DFT results

At the LAK ΔSCF on r2SCAN geometries level, a Zr atom (bonded to 4 O at 1.92 to 2.10 Å, 1 Cl at 2.61 Å and 1 N at 2.87 Å; bonded to the added Cl; 2.8 Å into the monoclinic ZrO2(010) from the electrode's outer plane) at Cl on O's site (2.3 Å into the monoclinic ZrO2(010) from the electrode's outer plane) in a stack of monoclinic ZrO2(010) between TiN(001) electrodes (remark: atoms' shifts narrowly missed their lab check; one small model of the interface; the stack has a lower, rebuilt form; includes a wider rearrangement of the stack; the stack's own moments are left out; without the defect, a final state screened by an electron from the metal, up to 1 eV under the poorly screened one; a final state screened by an electron from the metal, up to 1 eV under the poorly screened one) shows an E$_B$(Zr 3d, with defect) − E$_B$(Zr 3d, same atom without defect) of 0.33 eV.
According to r2SCAN ΔSCF, a F interstitial defect adjacent to La at the Zr position in baddeleyite (ZrO$_2$) (charge -2, atom: Zr with 7 O at 2.01 to 2.32 Å and 1 F at 2.25 Å, 2.3 Å from the defect) (remark: such values missed their lab check, which had only other elements) has a Zr 3d BE shift vs. pristine crystal of -0.35 eV, an initial-state component of the zirconium 3d XPS chemical shift, referenced to the defect-free host of -0.32 eV and a final-state contribution to the Zr 3d core-level shift relative to the perfect crystal of -0.03 eV.